Calculated properties

NaSn30MoSe32 (Cm)
functional: r2SCAN+rVV10
atomic volume: 26.8 Å³ per atom